First-principles data

1. amorphous multicomponent oxide with In, Ga and Zn cations in a mole ratio of 2:1:3, 90 O atoms, pristine structure from quench run 7: r2SCAN meta-GGA (remark: not checked against measurements; a learned potential made the glass) standard deviation of per-atom O 1s binding-energy shifts in the initial-state approximation 0.33 eV, most negative deviation of the initial-state oxygen 1s binding energy from its mean -0.74 eV, maximum initial-state O 1s binding-energy shift relative to the mean over these atoms 0.89 eV
2. amorphous multicomponent oxide with In, Ga and Zn cations in a mole ratio of 2:1:2, 91 O atoms, pristine structure from quench run 6: r2SCAN meta-GGA (remark: not checked against measurements; a learned potential made the glass) standard deviation of per-atom O 1s binding-energy shifts in the initial-state approximation 0.36 eV, most negative deviation of the initial-state oxygen 1s binding energy from its mean -0.93 eV, maximum initial-state O 1s binding-energy shift relative to the mean over these atoms 0.73 eV